Cs2BeF4 in Pnma, orthorhombic by r²SCAN -> 1D u_rms(Cs) at 0 K 0.047 Å, 1D u_rms(Be) at 0 K 0.066 Å, 1D u_rms(F) at 0 K 0.076 Å
BiIn2SbO8 in Cmmm, at 300 K by r²SCAN -> lattice thermal conductivity 19 W/m-K, isotope-pure lattice thermal conductivity (LTC) 19 W/m-K, κ_ph with boundary scattering for 100 nm grains 11 W/m-K, thermal diffusivity due to phonons 7.6 mm²/s, volumetric heat capacity at constant volume 2.49 MJ/(m³ K), C_v-weighted anharmonic phonon linewidth as % of frequency 1.1
Ba2RhTeO6 in R-3m, electrons by r²SCAN with spin–orbit coupling (remark: The undoped crystal's own electrons and holes change the coefficient by 10 μV/K or more up to 10¹⁸ per cm³ at 600 K and up to 10¹⁹ at 900 K, and the second set's often at heavier doping and lower temperature too. Those values, of which some even have their sign reversed, hang on the gap, and on giving electrons and holes the same relaxation time. r2SCAN usually makes a gap too narrow. HSE06 gives these bands a gap of 1.47 eV) -> Seebeck coefficient α for a doping density of 1e+18/cm³ at 600 K -716 uV/K, Seebeck coefficient α for a doping density of 1e+19/cm³ at 600 K -542 uV/K, Seebeck coefficient α for a doping density of 1e+20/cm³ at 600 K -344 uV/K, Seebeck coefficient α for a doping density of 1e+21/cm³ at 600 K -148 uV/K
Pb2CdTeO6 in C2/c by r²SCAN -> 1D u_rms(Pb) at 298 K 0.101 Å, 1D u_rms(Cd) at 298 K 0.088 Å, 1D u_rms(Te) at 298 K 0.067 Å, 1D u_rms(O) at 298 K 0.105 Å